First-principles data

Al4CO4 in Cmc21, Al vacancy, site 8b at 0.23 0.34 0.79 | r2SCAN with HSE06 band edges (remark: further charges may be stable) | E(−2/−1) - E$_{VBM}$: 2.35 eV | E$_{CBM}$ - E(−2/−1): 2.83 eV